Calculated properties

1. W$_{2}$Mo$_{3}$S$_{9}$Se (Cm, #8): TASK (remark: doubtful) conduction-band effective mass 0.62 m_e
2. BaHfSe$_{3}$ (Cmcm, #63): r²SCAN+SOC conduction-band effective mass 0.26 m_e
3. Al2Sn4O11 (P-1): rev-vdW-DF2 conduction-band effective mass 0.26 m_e
4. 2H-MoSSe (P6$_{3}$mc, #186), isolated sheet, thickness 1 layer: rev-vdW-DF2 conduction-band effective mass 0.54 m_e
5. Sc$_{6}$IrO$_{12}$ (R-3, #148): HISS (remark: doubtful) conduction-band effective mass 3.57 m_e
6. CdMg$_{2}$Zn$_{2}$O$_{5}$ (C2, #5): GGA-PBEsol conduction-band effective mass 0.22 m_e
7. Al5PSb3As (Cm): GGA-PBEsol conduction-band effective mass 0.37 m_e
8. Ge3SSeTe (No. 8): DFT-LDA conduction-band effective mass 0.16 m_e